Computed values

Calculations on Sn8PtNi7 in P-3m1, trigonal with BEEF-vdW (remark: doubtful: it includes the strain energy of another functional's geometry) yield a PtSn–NiSn mixing energy (P63/mmc endmembers as reference) of 0.399 meV/atom.